Calculated properties

1. monoclinic Ga₂O₃, interstitial As (Asᵢ), charge +5: r2SCAN meta-GGA on-site IFC of As (softest axis) 31.3 eV/Å², middle eigenvalue of the on-site force-constant matrix of As 32.1 eV/Å², largest eigenvalue of the on-site force-constant matrix of As 44.1 eV/Å²